Within HSE, Sc3Ni2Cu (space group #164) is found to have a volume of 16.2 Å³/atom.

Hg4PbTe5 (space group #166) (constrained to the Cd4PbTe5 lattice) was studied in HISS, where its calculated band gap equals 0.00 eV.

Zn3Al2S5Se (space group #146) was studied in LDA, where its calculated smallest direct gap equals 2.320 eV.

Within HSE, Fr8ZrTiTe8 (space group #38) is found to have a formation energy of -1.12 eV/atom.

Within PBEsol+DMFT, Zr4RhCo3 (space group #123) is found to have a largest lasting moment of a d shell in the paramagnet of 0.501 μB, a largest instantaneous moment of a d shell of 1.499 μB and a mass enhancement of the quasiparticles of 1.518.

CuAuAgSn2 (space group #156) was studied in HSE, where its density of states within about 0.2 eV of the Fermi level equals 0.351 states/eV per atom.

PdAu5Ag4 (space group Cmmm) was studied in HSE, where its density of states within about 0.2 eV of the Fermi level equals 0.216 states/eV per atom.

Within PET-OMat-S (machine-learned potential), Co2NiCu2 (space group #12) is found to have a formation energy of 0.10 eV/atom.

BSiPN4 (space group #146) was studied in HSE, where its lattice constant a equals 4.567 Å, its lattice constant c equals 13.53 Å, its density equals 2.567 g/cm³ and its mean distance to the nearest neighbour equals 1.491 Å.

Within HSE, RbK2Tl3I6 (space group #12) is found to have a mean electron effective mass of 0.42 m_e.

ordered Mg1.5Hg0.5Au (space group #123) (constrained to the Mg3IrAu2 lattice) was studied in PET-OMat-S (machine-learned potential), where its shear modulus (Hill average) equals 35.93 GPa, its Young's modulus (Hill average) equals 97.62 GPa, its elastic constant C11 equals 144.1 GPa, its elastic constant C12 equals 104.1 GPa, its elastic constant C13 equals 105.5 GPa and its elastic constant C33 equals 122.9 GPa.

CoPt4Ni3Si4 (space group #6) (+3% biaxial strain parallel to (001)) was studied in r²SCAN, where its longest distance from Ni to its first shell of neighbours equals 2.851 Å and its strain normal to the (001) plane equals -2.977 %.